Simulation summary

1. B2 ruthenium aluminide, on the lattice of RuGa: DFT-PBE mean NN distance 2.624 Å, ⟨d<sub>NN</sub>⟩ (Al site, 8-fold coordination) 2.624 Å